Computed values

Crystal & Space group & Case & lab value & Functional & Result \\
\hline
monoclinic ZnAl$_{2}$ZrN$_{4}$ & Pm, No. 6 & - & - & PET-OMat-S (machine-learned potential) & lowest zone-center optical phonon frequency (negative if imaginary) 128.0 cm-1 \\
trigonal CuInSn$_{2}$ & P$\bar{3}$m1, No. 164 & fixed AuInSn$_{2}$ cell & - & PBEsol & average nearest-neighbour interatomic distance 2.814 Å; mean distance d$_{avg}$ of the 8 nearest atoms from the Cu site 2.814 Å \\
trigonal ordered Ga$_{0.75}$Al$_{0.25}$As$_{0.75}$Sb$_{0.25}$ & P3m1, No. 156 & +2.4% biaxial strain in (10$\bar{1}$0), no Poisson relaxation & - & PBEsol & average nearest-neighbour interatomic distance 2.523 Å; minimum distance from Ga to its nearest neighbors 2.507 Å; maximum distance from Ga to its first-shell neighbors 2.704 Å \\
orthorhombic FeAs$_{2}$ & Pnnm, No. 58 & - & - & GW (G0W0 from PBE) & computed min. direct gap 0.770 eV \\
Ag5AuSn2 & Amm2 & - & - & PET-OMat-S (machine-learned potential) & average volume per atom 19.5 Å³/atom \\
trigonal YInGa$_{2}$O$_{6}$ & P$\bar{3}$m1, No. 164 & fixed ScInGa$_{2}$O$_{6}$ cell & - & HSE06 & computed min. direct gap 4.301 eV \\
monoclinic YNbNiZn & Pm, No. 6 & - & - & PBE & a 3.341 Å; b-axis lattice constant 4.242 Å; c-axis length 5.285 Å; volumetric mass density 6.964 g/cc; average nearest-neighbour interatomic distance 2.606 Å; lattice parameter β (conventional cell) 103.1 deg \\
orthorhombic BN & Fmm2, No. 42 & uniaxial [010] strain of -2% & unstrained BN (hexagonal, P63/mmc): band gap 6.0 eV (direct) & HSE06@PBE & computed energy band gap 4.47 eV \\